Y₃O₄Br (space group P4/mmm) / LDA / enthalpy of formation: -3.61 eV atom⁻¹
Cu₂ScInO₄ (space group R3̄m) / HSE06 / enthalpy of formation: -1.88 eV atom⁻¹
CsRbNiBr5 (space group Imm2) / r²SCAN / enthalpy of formation: -1.38 eV atom⁻¹
CsCl-type PtZr / r²SCAN / enthalpy of formation: -0.99 eV atom⁻¹ [experiment: PtZr (Cmcm): formation enthalpy = -190 kJ/mol]
CaZrNb₂O₈ (space group I4̄m2) / HSE06 / enthalpy of formation: -3.03 eV atom⁻¹
NbGeO4 (space group Cmmm) / r²SCAN / enthalpy of formation: -2.34 eV atom⁻¹
Ga₃AlSe₂S₂ (space group P3m1) / r²SCAN (remark: doubtful: it includes the strain energy of another functional's geometry) / enthalpy of formation: -0.80 eV atom⁻¹
ZnSi5 (space group Cmmm) / PBEsol+D3(BJ) (remark: doubtful: it includes the strain energy of another functional's geometry) / enthalpy of formation: 0.30 eV atom⁻¹
HfTeSe₄ (space group C2/m) / PET-MAD-S 1.6+D3(BJ) (machine-learned potential) / enthalpy of formation: -0.76 eV atom⁻¹
MnRu₂PdCo₂ (space group P4mm) / r2SCAN+rVV10 (remark: not the ground state; doubtful: it relaxed to a cell whose proportions differ from the given one's by over 8%) / enthalpy of formation: 0.06 eV atom⁻¹
CaAl₂ZrO₆ (space group R3) / r²SCAN / enthalpy of formation: -3.45 eV atom⁻¹
Ag₇Au₂ (space group I4/mmm) / BEEF-vdW (remark: doubtful: it includes the strain energy of another functional's geometry) / enthalpy of formation: -0.01 eV atom⁻¹